{"formula": "wurtzite BN", "case": "uniaxially strained by -3% along [0001]", "xc": "DFT-LDA", "mean electron mass [electron masses]": 0.40}
{"formula": "Y₂ScInN₄", "sg": "P2/m", "case": "-2.4% equibiaxial strain in (001), other strain components zero", "xc": "DFT-LDA", "mean electron mass [electron masses]": 0.22}
{"formula": "NiSnV₂O₈", "sg": "C2/m", "xc": "GGA-PBE", "remark": "doubtful", "mean electron mass [electron masses]": 6.29}
{"formula": "W₄Se₇Te", "sg": "P3m1", "case": "under biaxial strain of +1% in the (0001) plane", "xc": "GFN1-xTB (tight binding)", "mean electron mass [electron masses]": 0.63}
{"formula": "Sr₃Hf₂O₇", "sg": "I4/mmm", "case": "at the lattice parameters of Sr₃Ti₂O₇", "xc": "GGA-PBE", "mean electron mass [electron masses]": 0.46}
{"formula": "Ba₂SrSi₆N₂O₁₂", "sg": "P3", "case": "at 12 GPa", "xc": "GGA-PBEsol", "mean electron mass [electron masses]": 0.53}
{"formula": "PbFI", "sg": "P4/nmm", "xc": "SCAN", "mean electron mass [electron masses]": 0.43}
{"formula": "BrF3", "sg": "Cmc21", "xc": "vdW-DF-C09", "remark": "doubtful: it relaxed to a cell whose proportions differ from the given one's by over 8%", "mean electron mass [electron masses]": 1.45}
{"formula": "GaAl₂N₃", "sg": "C222", "case": "under biaxial strain of +2% in the (100) plane", "xc": "r²SCAN", "mean electron mass [electron masses]": 0.27}
{"formula": "InScNP", "sg": "P3m1", "xc": "DFT-LDA", "mean electron mass [electron masses]": 0.74}
{"formula": "PbZrO₃", "sg": "P4mm", "xc": "rev-vdW-DF2", "mean electron mass [electron masses]": 0.33}
{"formula": "HfGeO4", "sg": "P-4m2", "xc": "AM05", "mean electron mass [electron masses]": 0.24}
{"formula": "WMoS₂Se₂", "sg": "P3m1", "case": "under biaxial strain of -0.75% in the (0001) plane", "xc": "PBE+D3(BJ)", "mean electron mass [electron masses]": 0.52}
{"formula": "ScGaSb₂", "sg": "P3m1", "xc": "DFT-LDA", "mean electron mass [electron masses]": 0.55}
{"formula": "In₂O₃", "sg": "P3₁21", "case": "under biaxial strain of -0.5% in the (112̄0) plane", "experiment": "unstrained In2O3 (Ia-3): electron mass 0.3 m_e (density-of-states)", "xc": "r2SCAN+rVV10", "mean electron mass [electron masses]": 0.14}
{"formula": "ScBa₂TaO₆", "sg": "P4/mmm", "case": "67% unlike-species pairs, P4/mmm ordering", "xc": "PW91", "mean electron mass [electron masses]": 0.59}
{"formula": "W₃MoSe₈", "sg": "Pmm2", "case": "uniaxial ε_[010] = +3.6%, ε⊥ = 0", "xc": "GFN1-xTB (tight binding)", "mean electron mass [electron masses]": 0.77}
{"formula": "V₂O₅", "sg": "P1̄", "xc": "PBE+D3(BJ)", "mean electron mass [electron masses]": 2.94}
{"formula": "Sc₃GaAl₂N₆", "sg": "Amm2", "case": "under biaxial strain of -2.4% in the (100) plane", "xc": "GGA-PBEsol", "mean electron mass [electron masses]": 0.60}
{"formula": "MgGeO2", "sg": "P4mm", "xc": "rev-vdW-DF2", "mean electron mass [electron masses]": 0.73}
{"formula": "CdS", "sg": "P63mc", "experiment": "CdS (phase not stated): electron mass 0.2 m_e (isotropic)", "xc": "GLLB-SC", "mean electron mass [electron masses]": 0.17}
{"formula": "SnSiO₄", "sg": "C2", "case": "uniaxially strained by +2% along [001]", "xc": "GGA-PBE", "mean electron mass [electron masses]": 0.66}
{"formula": "Ga4SeS3", "sg": "P3m1", "case": "+1.2% biaxial strain in the (0001) plane", "xc": "PBE+D3(BJ)", "mean electron mass [electron masses]": 0.16}
{"formula": "ZrTiO₄", "sg": "P2/c", "case": "under biaxial strain of +1% in the (010) plane", "xc": "GGA-PBEsol", "mean electron mass [electron masses]": 0.69}